{"formula": "4H-SiC", "case": "Vac_C–P_C, both on k sites of C, spin moment 0 μB in charge state +3 and 1 μB in charge state +2", "xc": "HISS + one-dimensional multiphonon theory with HSE06 coupling", "remark": "the pair isn't bound at some charges; the repulsion is overstated; such values missed their lab check badly, and real capture can be far faster", "σp(T = 300 K) for direct multiphonon capture of a hole at a defect of charge +2 [cm²]": 1.7e-20}
{"formula": "diamond cubic Si", "case": "Sb_Si–S_Si, net magnetization 0 μB (q = +1), 1 μB (q = 0)", "xc": "HISS + one-dimensional multiphonon theory with HSE06 coupling", "remark": "it has rearranged away from the named sites; depends on the cell's size; from an extrapolated curve; near or past the s-wave limit, so it only shows fast capture; depends on where the coupling is taken; such values missed their lab check badly, and real capture can be far faster", "direct nonradiative multiphonon electron capture cross section at room temperature, initial charge state +1 [cm²]": 2.2e-13}
{"formula": "monoclinic HfO₂", "case": "Vac_O–Si_Hf, O sublattice position coordinated by 3 Hf atoms, mean separation 2.08 Å, total spin magnetization 1 μB (charge state -1), 0 μB (charge state -2)", "xc": "r²SCAN + one-dimensional multiphonon theory with HSE06 coupling", "remark": "such values missed their lab check badly, and real capture can be far faster", "direct nonradiative multiphonon electron capture cross section at room temperature, initial charge state -1 [cm²]": 4.4e-19}
{"formula": "InGaZnO4", "sg": "P2/m", "case": "N on O's site next to Zn on Ga's site, with its cations ordered, on the O site with 2 Ga + 2 Zn neighbours at a mean 1.99 Å, net spin 2 μB at charge +2 and 1 μB at charge +1, in a metastable form at charge +1", "xc": "HSE06 + one-dimensional multiphonon theory", "remark": "one charge is never the lowest (negative U); other routes probably dominate; such values missed their lab check badly, and real capture can be far faster", "direct nonradiative multiphonon electron capture cross section at room temperature, initial charge state +2 [cm²]": 9.4e-17, "direct nonradiative multiphonon electron capture cross section at T = 150 K, initial charge state +2 [cm²]": 1.8e-16, "direct nonradiative multiphonon electron capture cross section at T = 450 K, initial charge state +2 [cm²]": 6.1e-17, "electron trapping coefficient at room temperature via direct multiphonon emission, trap charge state +2 prior to capture [cm³/s]": 2.2e-09, "thermal activation energy of σn near 300 K, electron capture at q = +2 [eV]": -0.03}
{"formula": "β-Ga₂O₃", "case": "Vac_Ga–Ca_Ga, on Ga bonded to 4 O at 1.84 Å on average and Ga bonded to 6 O at 2.00 Å on average, magnetization 0 μB per cell at charge -2 and 1 μB per cell at charge -3, not the lowest-energy form at charge -2", "xc": "HISS + one-dimensional multiphonon theory with HSE06 coupling", "remark": "one charge is never the lowest (negative U); may be a broken-symmetry spin state; the pair isn't bound at some charges; an unsure charge correction; the host also self-traps holes; from an extrapolated curve; other routes probably dominate; near or past the s-wave limit, so it only shows fast capture; such values missed their lab check badly, and real capture can be far faster", "σp(T = 300 K) for direct multiphonon capture of a hole at a defect of charge -3 [cm²]": 6.9e-15}
{"formula": "beta-Si3N4", "sg": "P63/m", "case": "Ti on Si's site next to interstitial H, net spin 1 μB at charge 0 and 0 μB at charge -1, in a metastable form at charge 0", "xc": "HISS + one-dimensional multiphonon theory with HSE06 coupling", "remark": "a lower electronic state was found; one vibration describes it poorly; other routes probably dominate; such values missed their lab check badly, and real capture can be far faster", "σp(T = 300 K) for direct multiphonon capture of a hole at a defect of charge -1 [cm²]": 6.8e-17}
{"formula": "C-type Y₂O₃", "case": "Bi_Y center, Y sublattice position coordinated by 6 O atoms, mean separation 2.28 Å, total spin magnetization 0 μB (charge state +2), 1 μB (charge state +1)", "xc": "DD-r²SCAN + one-dimensional multiphonon theory with HSE06 coupling", "remark": "one charge is never the lowest (negative U); from an extrapolated curve; other routes probably dominate; such values missed their lab check badly, and real capture can be far faster", "direct nonradiative multiphonon electron capture cross section at room temperature, initial charge state +2 [cm²]": 3.6e-23}
{"formula": "anatase TiO₂", "case": "Mn_Ti center, net magnetization 3 μB (q = 0), 4 μB (q = -1)", "xc": "HSE06 + one-dimensional multiphonon theory", "remark": "the host also self-traps holes; other routes probably dominate; such values missed their lab check badly, and real capture can be far faster", "σp(T = 300 K) for direct multiphonon capture of a hole at a defect of charge -1 [cm²]": 1.3e-19, "σp(T = 150 K) for direct multiphonon capture of a hole at a defect of charge -1 [cm²]": 1.2e-19, "σp(T = 450 K) for direct multiphonon capture of a hole at a defect of charge -1 [cm²]": 2.3e-19, "nonradiative hole capture coefficient at room temperature, direct multiphonon emission, for a centre initially in charge state -1 [cm³/s]": 1.2e-12, "Ea(σp) near 300 K, q = -1 before capture [eV]": 0.03}
{"formula": "antiferrodistortive SrTiO₃", "case": "Pt_Ti center, net magnetization 1 μB (q = +1), 0 μB (q = 0)", "xc": "DD-r²SCAN + one-dimensional multiphonon theory with HSE06 coupling", "remark": "the carrier changes its orbital on the way; depends on the cell's size; may include a distortion of the host itself; from an extrapolated curve; such values missed their lab check badly, and real capture can be far faster", "σp(T = 300 K) for direct multiphonon capture of a hole at a defect of charge 0 [cm²]": 8.4e-16}
{"formula": "bixbyite In2O3", "sg": "Ia-3", "case": "Tc on In's site, on the In site with 6 O neighbours at a mean 2.19 Å, net spin 2 μB at charge +2 and 3 μB at charge +1, in a metastable form at charge +1", "xc": "DD-r²SCAN + one-dimensional multiphonon theory with HSE06 coupling", "remark": "from an extrapolated curve; other routes probably dominate; such values missed their lab check badly, and real capture can be far faster", "direct nonradiative multiphonon electron capture cross section at room temperature, initial charge state +2 [cm²]": 4.4e-18}
{"formula": "B1 MgO", "case": "Au_Mg center, net magnetization 1 μB (q = 0), 0 μB (q = -1)", "xc": "r²SCAN + one-dimensional multiphonon theory with HSE06 coupling", "remark": "depends on where the coupling is taken; such values missed their lab check badly, and real capture can be far faster", "direct nonradiative multiphonon electron capture cross section at room temperature, initial charge state 0 [cm²]": 5.7e-20}
{"formula": "hafnon (HfSiO₄)", "case": "Sb_Hf center, net magnetization 1 μB (q = 0), 0 μB (q = -1)", "xc": "r²SCAN + one-dimensional multiphonon theory with HSE06 coupling", "remark": "one charge is never the lowest (negative U); other routes probably dominate; such values missed their lab check badly, and real capture can be far faster", "σp(T = 300 K) for direct multiphonon capture of a hole at a defect of charge -1 [cm²]": 4.8e-22}